Simulation summary

Crystal  Space group  Functional  Bulk modulus [GPa]  measured
NiCoSi4  P4/mmm  DFT-r2SCAN  189  -
low-pressure magnesium boron nitride  -  DFT-r2SCAN  108  -
HoCoAl2  Cmcm  DFT-r2SCAN  97  -
rock-salt barium telluride  -  DFT-r2SCAN  31  bulk modulus = 29.4 GPa (high-pressure x-ray diffraction)
MnAl4  I4/m  DFT-r2SCAN  90  -
Ta3Cs2Br9  C2/m  DFT-r2SCAN  8  -
AlTi5Sb2  I4/mcm  DFT-r2SCAN  125  -
Nb2InC MAX phase  P63/mmc  DFT-r2SCAN  169  -
γ-titanium monohydride  P42/mmc  DFT-r2SCAN  137  -
Ti8O13  R-3  DFT-r2SCAN  179  -
SrP2  Pna21  DFT-r2SCAN  37  -
Ni5O12As2  P-1  DFT-r2SCAN  113  -